Simulation summary

BaCdGaF7 (space group C2/c) by r²SCAN → electrons per atom (filled shells, Ga 4p) 0.6, band centre from the valence band top (filled shells, Ga 4p) -3.19 eV, electrons per atom (filled shells, F 2p) 5.7, band centre from the valence band top (filled shells, F 2p) -1.76 eV
NpHTeI (space group R3m) by r²SCAN+rVV10 → electrons per atom (filled shells, Np 6d) 2.4, electrons per atom (filled shells, Np 5f) 4.0, band centre from the Fermi level (filled shells, Np 5f) -0.56 eV, electrons per atom (filled shells, H 1s) 1.1, band centre from the Fermi level (filled shells, H 1s) -3.37 eV, electrons per atom (filled shells, Te 5s) 1.7
La6CoRuSn2 (space group I4/mmm) by r²SCAN → electrons per atom (filled shells, Ru 4d) 7.3, band centre from the Fermi level (filled shells, Ru 4d) -2.98 eV, electrons per atom (filled shells, Sn 5s) 1.5, band centre from the Fermi level (filled shells, Sn 5s) -6.80 eV, electrons per atom (filled shells, Sn 5p) 3.1, band centre from the Fermi level (filled shells, Sn 5p) -1.49 eV
In6SnI8 (space group R-3) by r²SCAN+rVV10 → electrons per atom (filled shells, In 5s) 1.9, band centre from the valence band top (filled shells, In 5s) -2.99 eV, electrons per atom (filled shells, In 5p) 1.0, electrons per atom (filled shells, Sn 5s) 2.0, band centre from the valence band top (filled shells, Sn 5s) -5.64 eV, electrons per atom (filled shells, Sn 5p) 1.7